| Compound | Symmetry | Theory | Result | experimental value |
|---|---|---|---|---|
| RbIn2TaCl8 | P2/m | r²SCAN+rVV10 shifted to the HSE06 gap | refractive index n for 589 nm light polarised at 45° to the c axis 2.16; refractive index at 589 nm in a direction 26° from the a axis 1.98; n (E ∥ b, λ = 589 nm) 3.25 | - |
| trigonal silver fulminate (AgCNO) | R-3 | r²SCAN shifted to the HSE06 gap | real part of the refractive index at 589 nm with the electric field perpendicular to c 1.82; n (E ∥ c, λ = 589 nm) 2.36 | - |
| triclinic C₈H₃₂Mg₂N₂O₂₄ | P1̄ | r²SCAN+rVV10 shifted to the HSE06 gap | refractive index n for 589 nm light polarised at 22° to the c axis 1.51; refractive index at 589 nm in a direction 39° from the b axis 1.61; refractive index at 589 nm in a direction 51° from the b axis 1.63 | - |
| K3SmTm2S6 | C2/m | r²SCAN+rVV10 shifted to the HSE06 gap | refractive index at 589 nm normal to the ab plane 2.17; n (E ∥ b, λ = 589 nm) 2.30; index of refraction for a-polarized light (589 nm) 2.30 | - |
| tetragonal CdZnTe₂ | P4̄m2 | r²SCAN shifted to the HSE06 gap + spin-orbit coupling | real part of the refractive index at 589 nm with the electric field perpendicular to c 3.02; n (E ∥ c, λ = 589 nm) 3.05 | - |
| Y2Si2O7 | P21/m | r²SCAN shifted to the HSE06 gap | refractive index at 589 nm in a direction 22° from the a axis 1.72; n (E ∥ b, λ = 589 nm) 1.74; refractive index n for 589 nm light polarised at 39° to the c axis 1.74 | Y2Si2O7 (phase not stated): refractive index 1.731 (at 589 nm, least principal value) |
| rhombohedral Ca₂AuP | R3̄m | r²SCAN+rVV10 shifted to the HSE06 gap | real part of the refractive index at 589 nm with the electric field perpendicular to c 3.69; n (E ∥ c, λ = 589 nm) 3.74 | - |
| orthorhombic dysprosium chromite (DyCrO₃) | Pnma | r²SCAN+U shifted to the HSE06 gap | index of refraction for a-polarized light (589 nm) 2.16; n (E ∥ b, λ = 589 nm) 2.12; n (E ∥ c, λ = 589 nm) 2.14 | - |